HfO₂(1̄11) (monoclinic, hydroxylated, 2.3 terminal OH + 2.3 bridging OH + 2.3 H₂O per nm²), C atom (in C2H5Zn; bonded to 3 H and C) of the adsorbed product of the step O-H* + ZnEt2 → O-ZnEt* + C2H6, surface coverage 0.76 nm⁻² / HSE06 ΔSCF on r²SCAN+rVV10 geometries (remark: not checked against measurements; the product may have lower forms) / core-level C 1s binding-energy shift (relative to C bonded to 3 H and C in gaseous ZnEt2) -0.89 eV
α-cristobalite SiO₂(101) slab with single (Q3) silanols at a coverage of 4.9 nm⁻², C atom (in C8H23OSb2Si2; bonded to 3 H and C) of the adsorbed product of the step O-Sb(OEt)2* + Sb(SiMe3)3 → O-Sb(OEt)(Sb(SiMe3)2)* + SiMe3(OEt) (earlier: Sb(OEt)3 binds at O-H and loses OEt as EtOH), surface coverage 0.61 nm⁻² / HSE06 ΔSCF on r²SCAN+rVV10 geometries (remark: not checked against measurements; the product may have lower forms; less sure, as electrons probably drifted into a level that the hole pulls down) / core-level C 1s binding-energy shift (relative to C bonded to 3 H and C in gaseous Sb(OEt)3) -0.17 eV